Simulation summary

Within r2SCAN+rVV10, defect chalcopyrite MgGa2Se4 is found to have a volume of 25.1 A^3/atom.
Within DFT (r2SCAN), NaHf2BS2 (P-3m1) is found to have a volume of 17.4 A^3/atom.